First-principles data

Compound & System & Method & Remark & Result \\
\hline
initially bare 4H-SiC(11-20), after adsorbing 14.9 HF per nm² & 1.07 nm² cell & r2SCAN+rVV10 & a rebuilt layer, which a real surface needn't reach & average Bader charge on added F atoms coordinated to 1 Si -0.87 e; r(F-Si), average bond length for added F atoms bonded to 1 Si 1.597 Å \\
W monomer at an A step (square microfacet) on Zn(0001) & - & transition-state theory on r2SCAN+rVV10 & this method missed its lab check on barriers; the adatom is metastable, as it's lower once it enters or rearranges the surface; the adatom is partly embedded, or the surface buckles under it; probably depends on the cell's size; the prefactor is assumed, and may be tenfold off & per-path rate constant for hopping along the foot of the step at 25 °C 1.3e-06 s⁻¹; per-path rate constant for hopping along the foot of the step at 100 °C 0.0093 s⁻¹; per-path rate constant for hopping along the foot of the step at 250 °C 250 s⁻¹; per-path rate constant for hopping along the foot of the step at 400 °C 75000 s⁻¹ \\
Cl* on Mo(100) & 1.3 × 10¹⁴ Cl atoms/cm², lowest-energy position & BEEF-vdW on rescaled rev-vdW-DF2 geometries & the same calculation in rev-vdW-DF2 missed its lab check on pure metals & E_ads of Cl vs. HCl(g) − ½ H₂(g), negative if exothermic -2.17 eV \\
a-GaZnO (Ga:Zn = 1:2) & O atom (bonded to 4 Zn; to 1 Ga and 3 Zn without the defect; 3.96 Å from the defect) at interstitial H (charge -1; as a hydroxyl; nearest metals Ga at 2.3 Å, Ga at 2.5 Å, Ga at 2.5 Å, Zn at 3.0 Å and Zn at 3.5 Å) & DFT (r2SCAN) & not checked against measurements; a learned potential made the glass; metals trap two of the electrons, and in HSE06 such forms are almost never as stable as charge +1; without the cell's charged background, about 0.2 eV higher per unit of positive charge; with the core hole its sign may differ & initial-state O 1s core-level binding energy shift relative to the O average in the defect-free film 0.03 eV; initial-state oxygen 1s core-electron binding energy minus that of the same atom without the defect 0.05 eV \\